DFT results

monoclinic In₂GaAlO₆ (Cm); GGA-PBE (remark: doubtful: it includes the strain energy of another functional's geometry); heat of formation: -1.83 eV/atom
hexagonal Pt₂Cu₃Al₃ (P-6m2); GGA-PBEsol (remark: doubtful: it includes the strain energy of another functional's geometry); heat of formation: -0.44 eV/atom
rhombohedral La₂ScAlO₆ (R-3); GGA-PBEsol (remark: doubtful: it includes the strain energy of another functional's geometry); heat of formation: -3.60 eV/atom
monoclinic Cd₂ZnTe₃ (Cc); PET-MAD-S 1.6+D3(BJ) (machine-learned potential); heat of formation: -0.55 eV/atom
rhombohedral Ge₃SiC (R3m); PET-OMat-S (machine-learned potential); heat of formation: 0.46 eV/atom
CuSbSe2 (R3m); r²SCAN; heat of formation: -0.02 eV/atom [expt.: CuSbSe2 (Pnma): formation enthalpy = -98.5 kJ/mol (298 K, EMF)]
Ga2SeS, sheet; GGA-PBEsol; heat of formation: -0.59 eV/atom
orthorhombic BaSrNiF₆ (Aea2); PBE+U; heat of formation: -3.45 eV/atom
hP12-WB₂; GGA-PBEsol; heat of formation: -0.38 eV/atom
Al7P6As (Cm); r2SCAN+D3(BJ)-ATM; heat of formation: -0.71 eV/atom
Ni2PCl (P-4m2); GGA-PBE; heat of formation: -0.24 eV/atom
tetragonal CoTaO₄ (I4₁md); PBE+U; heat of formation: -2.43 eV/atom
monoclinic ZrPtS₄ (C2/m); rVV10; heat of formation: -0.99 eV/atom
trigonal HfZrGeO₆ (P3m1); MACE-MPA-0 (machine-learned potential); heat of formation: -2.76 eV/atom
PdPt3O3Te (Pm); GGA-PBEsol; heat of formation: -0.10 eV/atom
Pb3C2Ge (I-4m2); GGA-PBEsol; heat of formation: 1.18 eV/atom